Calculated properties

Compound, Symmetry, measured, Functional, Remark, ΔE_f [eV per atom]
Sc2Al3N5, Imm2, -, PET-OMat-S (machine-learned potential), -, -1.47
trigonal aluminum indium gallium nitride Al2In3Ga3N8, P3m1, -, PET-MAD-S 1.6 (machine-learned potential), -, -0.62
hexagonal titanium zinc germanide TiZnGe, P-6m2, -, PBEsol, -, -0.27
rhombohedral Ca-Pd-Pt compound Ca2PdPt3, R-3m, -, HSE06, -, -0.96
tetragonal barium aluminum gallium silicide BaAl2GaSi, I4mm, -, rev-vdW-DF2, -, -0.35
trigonal Rh3P3I5Cl, P31m, -, PET-MAD-S 1.6+D3(BJ) (machine-learned potential), -, -0.55
rhombohedral In2SSe2, R-3m, -, LDA, -, -0.54
Pb2Ge3SeTe4, Imm2, -, r2SCAN, -, -0.20
tetragonal Mg-La-Y compound MgLa3Y2, P4/mmm, -, OFR2, -, 0.00
tetragonal Zr-Sc-Zn compound Zr3Sc2Zn, P4/mmm, -, r2SCAN+SOC, -, -0.07
gamma-Nb4N3, I4/mmm, -, MS2, doubtful: it includes the strain energy of another functional's geometry, -1.09
hexagonal tantalum niobium indium carbide TaNbInC, P-6m2, -, rev-vdW-DF2, -, -0.47
orthorhombic cadmium mercury sulfide CdHg2S3, Imm2, -, PBEsol, -, -0.35
tetragonal Rh-Ag-Zn compound Rh2AgZn3, P4/mmm, -, LDA, -, -0.34
monoclinic potassium sodium gallium iodide K2NaGaI4, P2/m, -, PET-OMat-S (machine-learned potential), -, -1.25
orthorhombic GeO2, Pna2_1, GeO2 (phase not stated): formation enthalpy -580 kJ/mol (298 K), r2SCAN+D3(BJ), doubtful: it includes the strain energy of another functional's geometry, -1.74
hexagonal iron gallium silicide FeGa2Si, P6_3/mmc, -, r2SCAN-L, -, 0.02
HfTiSi, P4/nmm, -, PET-OMat-S (machine-learned potential), -, -0.72
rhombohedral In4HgAs4Te, R3m, -, HSE06, -, -0.33
orthorhombic Zr-Ta-Pd-Zn compound ZrTa2Pd3Zn6, Imm2, -, PET-MAD-S 1.6 (machine-learned potential), -, -0.25
Ba3Ta2O8, R-3m, -, WC, -, -3.15
tetragonal Mg-Ti-Ir compound Mg3TiIr4, P4/mmm, -, HSE06, doubtful: it includes the strain energy of another functional's geometry, -0.68
tetragonal Bi2O2BrI, P4mm, -, LDA, -, -1.39
SnGeSi2O8, C2/m, -, WC, doubtful: it includes the strain energy of another functional's geometry, -2.09